Compound	Functional	Remark	Standard deviation over sites of the transition level (+1/-1) [eV]
substitutional F at the O site in amorphous InGaZnO₄	DD-PBE0	a learned potential made the glass; not checked against measurements; some sites trap no further electrons; some of its traps are shallow in r2SCAN, and may ionise in a larger cell	0.39